## cubic indium mononitride (InN) (F-43m), erbium dopant on an indium site, substituted fraction x = 1/16
HSE06 hybrid DFT results
theoretical widest gap in the density of states around E<sub>F</sub>: 0.827 eV
theoretical HOMO-LUMO energy gap ΔE<sub>HL</sub>: 0.827 eV
total magnetization of the cell: 3 Bohr magnetons
largest atomic spin magnetic moment: 2.975 Bohr magnetons
measured: undoped InN (zincblende, F-43m): band gap 0.61 eV (direct)

## monoclinic Ag<sub>2</sub>Y<sub>3</sub>Si<sub>4</sub> (C2/m), (010) face, film thickness 6.3 Å
HSE12s+SOC results
remark: doubtful: it includes the strain energy of another functional's geometry
E<sub>surf</sub>: 1.3 J m-2

## Zr2HfSiO8 (I-4)
N12 results
ε<sub>s</sub>: 22

## SrNiCuSi (R3m)
r2SCAN meta-GGA results
formation enthalpy: -0.4 eV/atom

## orthorhombic Al<sub>6</sub>PAs<sub>5</sub> (C222), tin dopant on an arsenic site (site 1 of 3), substituted fraction x = 1/10
PET-OMat-S (machine-learned potential) results
substitution energy: 2.3 eV

## Cd3Hg2Se3S2 (Cm)
r2SCAN meta-GGA results
cell volume per atom: 28 Å³/atom

## MgCu2Zn4 (R-3m), (0001) surface, 18.5 Å film
PBEsol+D3(BJ) results
remark: doubtful: it includes the strain energy of another functional's geometry
E<sub>surf</sub>: 2.0 J m-2

## trigonal Mo<sub>3</sub>TaSe<sub>6</sub>Te<sub>2</sub> (P3m1), chlorine dopant on a selenium site (site 1 of 6), substituted fraction x = 1/18
rVV10 results
largest atomic spin magnetic moment: 0.000 Bohr magnetons

## tetragonal GaZn<sub>4</sub>Ca<sub>5</sub> (P4/mmm), (101) face, film thickness 10.6 Å
SG4 results
vacuum work function: 3.0 eV

## hexagonal ScLuY<sub>2</sub>O<sub>6</sub> (P-6m2), (11-20) face, film thickness 5.4 Å
HSEsol+SOC results
CBM depth below vacuum: 1.5 eV

## monoclinic Ga<sub>2</sub>Co<sub>4</sub>Ca<sub>3</sub> (C2/m), (010) face, film thickness 8.2 Å
r2SCAN meta-GGA results
remark: doubtful: it includes the strain energy of another functional's geometry
E<sub>surf</sub>: 1.3 J m-2

## w-boron nitride, chlorine dopant on a nitrogen site, doped with 2.78% chlorine
r2SCAN meta-GGA results
remark: doubtful: the cell's symmetry or starting geometry may have kept it from a lower structure
total magnetization of the cell: 1.919 Bohr magnetons
largest atomic spin magnetic moment: 0.160 Bohr magnetons

## cubic GaTi<sub>7</sub>N<sub>2</sub> (Fm-3m), oxygen dopant on a nitrogen site, substituted fraction x = 1/8
r2SCAN meta-GGA results
lattice constant a: 8.252 Å
mean distance between the dopant and its 6 nearest neighbours: 2.074 Å
atomic volume change ΔΩ/Ω<sub>0</sub>: -0.114 %

## monoclinic Al<sub>2</sub>GaCu<sub>3</sub>Se<sub>6</sub> (C2), tin dopant on an aluminum site (site 1 of 3), substituted fraction x = 1/8
r2SCAN meta-GGA results
lattice constant a: 7.957 Å
lattice parameter b: 11.16 Å
length of lattice vector c: 12.57 Å
mean distance between the dopant and its 4 nearest neighbours: 2.693 Å
atomic volume change ΔΩ/Ω<sub>0</sub>: 1.751 %

## tetragonal Rb<sub>2</sub>TeCl<sub>2</sub>Br<sub>4</sub> (I4/m)
rev-vdW-DF2 results
harmonic mean of the directional hole effective masses: 1.422 m0

## Ca2Au4InAl3 (P-4m2), neutral Al vacancy (5-fold site), 30-atom cell, from the pure elements
DFT (PBEsol) results
remark: doubtful
energy of formation: 1.5 eV